First-principles data

* ZrAl2Si2 (zirconium aluminum silicide) in P-3m1: DFT (PBEsol) V/N 17.9 Å^3/atom
* CuAu-type In0.5Ga0.5P, uniaxial strain ∥ [001]: -0.5%: GFN1-xTB (tight binding) V/N 24.0 Å^3/atom